| Formula | Symmetry | System | Functional | Remark | Calculated band-gap energy [eV] |
|---|---|---|---|---|---|
| NbW2Ge2Si4 | No. 107 | (110)-oriented surface, slab thickness = 9.2 Å | BLYP | - | 0.0 |
| PuCu2Si2 | I4/mmm | (100) surface, 5.9 Å film | r²SCAN | not the ground state | 0.0 |
| Hf2CrN3 | No. 71 | (001)-oriented surface, slab thickness = 9.2 Å | HSEsol | - | 0.0 |
| CaCuIn2 | No. 63 | (010)-oriented surface, slab thickness = 5.3 Å | BLYP | - | 0.0 |
| Zr3Ti2Ag | No. 123 | (101)-oriented surface, slab thickness = 11.9 Å | GGA-PBEsol | - | 0.0 |
| CaMgSbI | R-3m | sheet, 1 layer | HSE06+D3 | - | 2.1 |
| ScAlGe | No. 63 | (010)-oriented surface, slab thickness = 19.6 Å | r²SCAN | - | 0.0 |
| Cs2AgCoI2Cl4 | No. 12 | - | M08-SO | - | 4.5 |